DFT results

DFT (r2SCAN) run on Ta2WRh9 (space group P4/mmm) finished: density of states at the Fermi energy = 0.48 per eV per atom